Calculated properties

According to DFT (PBEsol), Ca2AgCuS4 [C2/m] has a volume per atom of 20.3 Å³ per atom.
At the hybrid DFT (HSE06) level, CsKNa2Te2 (cesium potassium sodium telluride) [P4mm, #99] shows a ρ_calc of 3.425 g cm⁻³, an average nearest-neighbor distance ⟨d_NN⟩ of 3.360 Å, a cell parameter a of 5.203 Å, a unit-cell edge length c of 8.472 Å and a mean bond length between the Te site and its 4 nearest neighbours of 3.153 Å.
According to DFT (PBEsol), LaOsH6 (lanthanum osmium hydride) [R-3m, #166] has a C13 of 37.49 GPa, a C33 of 70.24 GPa, a C44 of 9.17 GPa, a ν_H of 0.387, a polycrystalline longitudinal elastic wave velocity v_l of 3.244 km/s and a transverse acoustic velocity v_T in polycrystalline form of 1.393 km/s.
At the DFT (LDA) level, NaLiMgS2 [I-4m2] (remark: doubtful: it includes the strain energy of another functional's geometry) shows a heat of formation of -1.31 eV per atom.